Compound  Space group  Case  Theory  e²qQ/h for ¹¹B [MHz]  EFG asymmetry parameter η  N↑ − N↓ in the atom's Voronoi cell [electrons]  Integrated s spin density inside the atomic PAW sphere [electrons]  Spin-up minus spin-down p occupation in the atom's PAW sphere [electrons]
h-BN  P63/mmc  Be on B's site next to a vacancy of B, at the measured lattice, charge -1, spin 1/2, about C1 symmetry, nucleus: B with 3 N at 1.42 to 1.50 Å, 4.08 Å from the atom with the most spin  HSE  3.21  0.23  0.007  0.002  0.006